Calculated properties

C$_{6}$H$_{8}$B$_{2}$O$_{4}$ [P-1] was studied in r2SCAN+D3(BJ), where its ΔE$_{f}$ equals -0.8 eV/atom.